Calculated properties

monoclinic zirconia (P21/c), Y-H pair (Y_Zr–H_i), charge -1, spin 1/2, about C1 symmetry, nucleus: Zr with 7 O at 2.14 to 2.26 Å and 1 H at 2.35 Å, with the most spin
functional: r²SCAN on HSE06 geometries
remark: hardly checked against measurements for such a metal; this charge is never the stable one; much of the isotropic part may be the PAW potential's error; the isotropic part is numerically unsure by about 3 MHz; the orbital term is left out, and may be large; the isotropic part lacks core polarization; in a test radical the isotropic part was over 25% off the all-electron value
isotropic ⁹¹Zr HFCC: 47.9 MHz